DFT results

Formula, Space group, Method, Remark, Energy of formation [eV/atom]
rhombohedral GaBPAs, "R3m, no. 160", r²SCAN, -, -0.20
rhombohedral Hf₄NbC₃N₂, "R3̄m, no. 166", PBEsol, -, -1.39
Rh2CoAs, I4/mmm, HSE06, -, -0.50
orthorhombic VNiSi₃, "Cmmm, no. 65", HSE06, -, -0.26
ZrTiSiGe, Pmmm, PBEsol, -, -0.57
trigonal KHgTlCl₆, "P312, no. 149", PBEsol, -, -0.99
rhombohedral NaLaTl₂I₆, "R3, no. 146", optPBE-vdW, -, -1.44
monoclinic Sc₂TlInSe₄, "P2/m, no. 10", PET-MAD-S 1.6 (machine-learned potential), -, -1.43
hexagonal In₂SnP, "P6₃/mmc, no. 194", r²SCAN, -, -0.02
tetragonal Fe₅Pt₂PdNi₂, "P4/mmm, no. 123", SCAN+rVV10, doubtful: it includes the strain energy of another functional's geometry, -0.26
monoclinic C₃H₆O, "P2₁/c, no. 14", r2SCAN+D4, -, -0.32
LiCuBi2O2S2, P-4m2, r2SCAN+D3(BJ), -, -1.09